DFT results

We ran HSE12s on CoAl2 (Fm-3m) and found that its computed band gap is 0.00 eV. We ran HSE06 hybrid DFT on Pb5MgSe3Te3 (P3m1) (on the lattice of Pb5CdSe3Te3) and found that its computed band gap is 0.92 eV. We ran DD-RSH-CAM on C11H24Cl6Tl2Te2 (P-1) and found that its computed band gap is 5.00 eV. When In5Ga2PSb6 (R3m) (biaxial ε_∥ = +2%, (0001) plane) is calculated with r2SCANh, the computed band gap is 0.18 eV. We ran r2SCAN meta-GGA on Ba6MgPbO2 (Fm-3m) and found that its computed band gap is 0.00 eV. We ran LDA+U on NiCO5 (P1) (up-up-down-down spin configuration) and found that its computed band gap is 0.51 eV. We ran HSE06 hybrid DFT on Zn2Si2PSb2As (P1) (ordering with P1 symmetry, 50% of pairs unlike) and found that its computed band gap is 0.95 eV. When ScIn3C3 (P63/mmc) (keeping the ScGa3C3 lattice) is calculated with HSE12s, the computed band gap is 1.41 eV. We ran DFT-LDA on Ge2Bi2S5 (P-3m1) (+2.4% (0001) biaxial strain, out-of-plane dimension fixed) and found that its computed band gap is 0.20 eV. When CrAu3 (P63/mmc) (up-up-down-down spin configuration) is calculated with WC, the computed band gap is 0.00 eV. We ran AM05 on LuNb2Al4 (I4/mmm) and found that its computed band gap is 0.00 eV. Measurements on unstrained As (amorphous) find a band gap of 1.18 eV (300 K). We ran B3PW91 on gray As (R-3m) (biaxial ε_∥ = -2.4%, (0001) plane) and found that its computed band gap is 0.00 eV. When CrRh4 (I4/m) is calculated with WC, the computed band gap is 0.00 eV. When unstrained ZnS (4H, P63mc) is measured, the band gap is 3.85 eV. When 4H-ZnS (P63mc) (uniaxial [1-100] strain of -1%) is calculated with GGA-PBEsol, the computed band gap is 2.10 eV. When LaFeSi3 (I4mm) (uniaxial [110] strain of -1.5%) is calculated with optB88-vdW, the computed band gap is 0.00 eV. We ran HISS on C8H6N2O2Se4 (P-1) (at 1.5 GPa) and found that its computed band gap is 1.29 eV. When RuCu4Al5 (C2/m) is calculated with r2SCAN meta-GGA, the computed band gap is 0.00 eV. We ran WC on MgCoIrSn (F-43m) (biaxial ε_∥ = -1.5%, (110) plane) and found that its computed band gap is 0.00 eV. When TaVP2O10 (P4mm) (at p = 4 GPa) is calculated with DD-RSH-CAM, the computed band gap is 4.32 eV. We ran GGA-PBEsol on HfAuZn4 (P6/mmm) (uniaxial [0001] strain of -0.8%) and found that its computed band gap is 0.00 eV. When CuSi (P63/mmc) is calculated with GGA-PBEsol, the computed band gap is 0.00 eV. We ran HSE06 hybrid DFT on Ta2CoNiSi2 (R-3m) and found that its computed band gap is 0.00 eV. When AgCd2AlS4 (I-42m) is calculated with HSE06 hybrid DFT, the computed band gap is 2.50 eV. We ran HSE06 hybrid DFT on TlVF8 (Amm2) and found that its computed band gap is 3.19 eV.